Calculated properties

Si (silicon), C–Zn defect pair (C_{Si}–Zn_{Si}), ground-state configuration in each charge state
functional: DD-r2SCAN
minimum eigenvalue of the elastic dipole tensor P(q = -2), electron chemical potential at the VBM (positive for a defect that expands the host): -14.7 eV
intermediate principal double-force moment of the defect (elastic dipole, positive = expansive), charge -2, Fermi level at the top of the valence band: -14.7 eV
largest eigenvalue of the defect force-dipole tensor at charge -2, with the Fermi level at the valence band edge (positive when the defect expands the lattice): -12.6 eV

m-hafnium oxide, Lu-for-Hf substitution, charge +1, spin 1, about C1 symmetry, nucleus: Hf with 7 O at 2.05 to 2.19 Å, 3.84 Å from the atom with the most spin
functional: PBEsol on HSE06 geometries
remark: a lower, rearranged state exists
site spin magnetisation (Voronoi-cell integration): -0.012 electrons

low-density a-InGaZnO4 (ρ = 5.53 g/cm³), O atom (neighbours Ga at 1.85 Å (which has 5 O), In at 2.10 Å (4 O), In at 2.11 Å (5 O); 2.75 Å from the defect) at an O vacancy holding one H (charge 0; as H on metal; the missing O was bonded to 2 In and 1 Ga; nearest metals In at 1.7 Å, In at 2.1 Å, Ga at 2.9 Å, Zn at 3.0 Å and Ga at 3.1 Å)
functional: DFT-r2SCAN
remark: not checked against measurements; a learned potential made the glass; it may ionize in a larger cell; this form is never the stable one in HSE06
isotropic hyperfine interaction constant of the ¹⁷O nucleus: -49.0 MHz
¹⁷O hyperfine tensor eigenvalue closest to zero: -38.4 MHz
principal ¹⁷O hyperfine coupling constant of intermediate magnitude: -38.5 MHz
largest-magnitude principal value of the ¹⁷O hyperfine tensor: -70.2 MHz

m-HfO2(010) with TiN(001) top and bottom electrodes and 7.5 additional O atoms per nm², O on N's site (0.3 Å into the electrode from the electrode's outer plane; nearest its centre are O at 0.0 Å, Ti at 2.0 Å and Ti at 2.0 Å) in a stack
functional: PBEsol on r2SCAN geometries
remark: atoms' shifts narrowly missed their lab check; one small model of the interface
defect-induced N 1s core-level binding energy shift (initial-state approximation, single atom at 2.9 Å from the defect centre, higher-valued of 2 groups there): 0.22 eV
defect-induced initial-state Ti 2p CLS of a single atom at 2.9 Å from the centre of the defect: 0.00 eV
defect-induced initial-state N 1s CLS of a single atom at 3.0 Å from the centre of the defect: 0.01 eV
defect-induced initial-state N 1s CLS of a single atom at 3.1 Å from the centre of the defect: -0.02 eV
defect-induced initial-state O 1s CLS of a single atom at 3.1 Å from the centre of the defect: 0.07 eV
defect-induced initial-state N 1s CLS of a single atom at 3.2 Å from the centre of the defect: -0.01 eV

hexagonal lanthanum oxide (P-3m1), Al–Ge defect pair (Al_{La}–Ge_{La}), charge -3, atom: O with 1 Al at 1.80 Å and 3 La at 2.51 to 2.62 Å, 1.8 Å from the defect
functional: PBEsol ΔSCF on r2SCAN geometries
remark: such values missed their lab check
O 1s binding energy shift with respect to the corresponding site in the pristine bulk: 0.11 eV
O 1s binding energy minus its site-averaged value in the defect-free lattice: 0.24 eV

a-SiO2 with 2.1 OSiMe3/nm² and 2.1 OH/nm², C atom (in C5H8O2; bonded to 3 H and C; one of 2 alike) of reacted acetylacetone (enol) (turned into C6H11O2 (with CH3 from the slab, on Si)), adsorbed at a surface density of 0.69 × 10¹⁴ per cm²
functional: HSE06 ΔSCF on r2SCAN+rVV10 geometries
remark: not checked against measurements; one small patch, and a learned potential made the glass; the surface is metastable, as it has a lower form; other products may be lower
carbon 1s core-level shift relative to C bonded to 3 H and C in acetylacetone vapour, averaged over 2 such atoms: -1.62 eV

H_i point defect near the interface of a-La2O3 on a-HfO2, interface 2, depth 5.3 Å into a-La2O3, CN(La) = 1 and CN(O) = 1 for charge +1, CN(La) = 3 for charge -1
functional: DFT-HSE06
remark: one site in one model
integrated spin density in charge state -1: 0.00 μB
d(H–La), shortest bond of the H atom, q = -1: 2.413 angstrom
net atomic charge on the H atom from IAO population analysis, charge state -1: -0.30 e

O3 on the hfac-covered Rh(211) surface (1.7 hfac nm⁻²), 1.78 nm² cell, hfac: hexafluoroacetylacetonate
functional: r2SCAN+rVV10//rev-vdW-DF2
remark: the same calculation in rev-vdW-DF2 missed its lab check on clean surfaces; it may split as it lands; an adsorbed state may be short-lived; the layer has a lower arrangement that the search missed; the search may have missed a lower arrangement of the layer; the slab's lower magnetic state isn't used; the clean surface's cell may differ in width
coverage-induced change in adsorption energy from the clean surface (positive if weaker): 0.09 eV